Computed values

With PBE, we obtain for Hf3W2Co3B (P63/mcm) a volume per atom of 14.9 A^3/atom. Calculations on Na₂SnS₃ (Cc) with r2SCAN yield a volume per atom of 24.9 A^3/atom.